First-principles data

[GGA-PBEsol] NbGe (Immm), -0.75% uniaxial strain along [100]: DOS near E_F (about ±0.2 eV) = 0.329 states/eV per atom, average electron speed at the Fermi level = 3.101 10⁵ m/s, E_strained − E_unstrained = 0.465 meV atom⁻¹, σ_uniaxial (tensile > 0) = -0.837 GPa
[r2SCAN meta-GGA] AsPt5Sc (P4/mmm), fixed YPt5As cell: DOS near E_F (about ±0.2 eV) = 0.243 states/eV per atom, VRH shear modulus G = 60.15 GPa, Young's modulus (Voigt–Reuss–Hill average) = 160.2 GPa, elastic stiffness c11 = 233.0 GPa, elastic stiffness c12 = 134.2 GPa, elastic stiffness c13 = 118.7 GPa